DFT results

crystal  symmetry  case  theory  mean radial displacement of the defect's first coordination shell (positive outward) [angstrom]  greatest distance moved by any host atom [angstrom]
NbSiSe  P4/nmm  neutral Se vacancy, 48-atom cell  r2SCAN+D3(BJ)  0.035  0.084